We ran r²SCAN on monoclinic Cu2HgSiSSe3 (space group Cm, No. 8) and found that its Debye temperature derived from elastic moduli is 251.0 K.

When Zr4S2Se5Te (space group P3m1) is calculated with r²SCAN (remark: doubtful: it includes the strain energy of another functional's geometry), the E_form is -1.56 eV atom⁻¹.

We ran r²SCAN+SOC on hexagonal YZn2Al (space group P63/mmc, No. 194) and found that its E_form is -0.42 eV atom⁻¹.

We ran HSE on FeCo3Pt (space group P21/m) (+0.75% biaxial strain in the (001) plane) and found that its electronic DOS in a window of about ±0.2 eV centered on the Fermi energy is 0.286 states/eV per atom, its spin polarisation in the vicinity of the Fermi level is -36.96 % and its largest local magnetic moment (spin contribution) is 3.402 μB.